First-principles data

We ran r2SCAN meta-GGA on an In atom (with a share of the trapped electrons; neighbours O at 2.13, 2.21, 2.25, 2.55 and 2.56 Å; nearest metal Ga at 2.62 Å; 2.05 Å from the defect) at an O vacancy holding one H (charge -1; as H on metal; the missing O was bonded to 1 In, 1 Ga and 2 Zn; nearest metals Zn at 1.8 Å, In at 2.0 Å, Ga at 2.2 Å, Zn at 2.3 Å and In at 3.4 Å) in amorphous InGaZnO4 cooled from the melt at 270 K/ps (remark: such values missed their lab check, which had only other elements; a learned potential made the glass; it may ionize in a larger cell; metals trap two of the electrons, and in HSE06 such forms are almost never as stable as charge +1; includes a lasting rearrangement of the glass) and found that its quadrupole coupling C_Q of ¹¹⁵In is -417 MHz and its field-gradient asymmetry η is 0.17.